* α-Al2O3, (C(O) + Ga(Al)) complex, charge +1, spin 1/2, about C1 symmetry, nucleus: Al with 6 O at 1.81 to 2.00 Å, 2.93 Å from the atom with the most spin: HSE06 (remark: this charge is never the stable one; the isotropic part lacks core polarization) isotropic ²⁷Al hyperfine coupling a 13.7 MHz, axial ²⁷Al hyperfine coupling b (A∥ = a + 2b) 1.67 MHz
* wurtzite ZnO, (Ag(Zn) + Al(Zn)) complex, charge +1, spin 1/2, about C1 symmetry, nucleus: Al with 4 O at 1.75 to 1.79 Å, part of the defect, 3.46 Å from the atom with the most spin: HSE06 (remark: the isotropic part lacks core polarization) isotropic ²⁷Al hyperfine coupling a -0.01 MHz, axial ²⁷Al hyperfine coupling b (A∥ = a + 2b) 0.30 MHz
* 2H-AlN, (Ga(Al) + Ti(Al)) complex, charge 0, spin 1/2, about C1 symmetry, nucleus: Al with 4 N at 1.87 to 1.90 Å, 3.15 Å from the atom with the most spin: DD-PBE0 on HSE06 geometries (remark: the isotropic part lacks core polarization) isotropic ²⁷Al hyperfine coupling a 13.4 MHz, axial ²⁷Al hyperfine coupling b (A∥ = a + 2b) 1.16 MHz
* cubic MgO (No. 225), (Al(Mg) + Sc(Mg)) complex, charge +1, spin 1/2, about C2v symmetry, nucleus: Al with 6 O at 1.93 to 1.99 Å, part of the defect, 3.02 Å from the atom with the most spin: HSE06 (remark: the isotropic part lacks core polarization) isotropic ²⁷Al hyperfine coupling a 66.3 MHz, axial ²⁷Al hyperfine coupling b (A∥ = a + 2b) 0.55 MHz
* rutile TiO2 (P42/mnm), Al on Ti's site next to F on O's site, charge -1, spin 1/2, about C1 symmetry, nucleus: Al with 5 O at 1.87 to 1.95 Å and 1 F at 1.91 Å, part of the defect, 3.48 Å from the atom with the most spin: PBEsol on HSE06 geometries (remark: the isotropic part lacks core polarization) isotropic ²⁷Al hyperfine coupling a 0.13 MHz, axial ²⁷Al hyperfine coupling b (A∥ = a + 2b) 0.21 MHz
* 4H-SiC, (Al(Si) + Be(Si)) complex, 4H polytype, charge 0, spin 1/2, on the hexagonal site of Si and the quasi-cubic site of Si, about Cs symmetry, nucleus: Al with 4 C at 1.95 to 2.08 Å, part of the defect, 4.46 Å from the atom with the most spin: PBEsol on HSE06 geometries (remark: the ground state is unsure; a mean over unlike nuclei or directions; may be spin-contaminated; the isotropic part lacks core polarization) isotropic ²⁷Al hyperfine coupling a -0.41 MHz, axial ²⁷Al hyperfine coupling b (A∥ = a + 2b) 0.10 MHz